compound, case, theory, remark, result
thermal ALD of Al3Ti on Al-terminated Al3Ti(110) using TiCl4 followed by AlH3(N(CH3)3), "doses: 10 Pa for 2 s then 100 Pa for 10 s, with 5 s purges", a mean-field microkinetic model on rev-vdW-DF2 (worse than guessing on published processes), "this model missed its lab check; some by-products' volatility is assumed; saturation is unsure, as dense layers rebuild the surface; the cycles deposit an excess of the co-reactant's metal, off the film's composition, with solid AlN favoured; the amount may depend on the film's assumed reach; the co-reactant alone keeps depositing its own metal", net Al atom uptake per ALD cycle at 300 °C 1.2e+07 atoms/nm²; net Ti atom uptake per ALD cycle at 300 °C 8.4 atoms/nm²
surface reaction CH3C(C)CHC(CH)CH3* + O* ⟶ CH3C(C)CHC(C)CH3* + OH* on the Ru(0001) slab, -, harmonic transition-state theory on rev-vdW-DF2, this method missed its lab check on barriers, "log10(kf/s⁻¹) at 200 °C, per site at unit coverages -0.4; log10(kf/s⁻¹) at 300 °C, per site at unit coverages 2.0; log10(kf/s⁻¹) at 400 °C, per site at unit coverages 3.8; common logarithm of the rate constant of the back reaction in s⁻¹ per site, at 300 °C and unit coverages 4.3"